First-principles data

formula; symmetry; theory; calculated fundamental gap including spin–orbit effects [eV]
Re3IrLi4O8F16; No. 25; HSE06; 2.43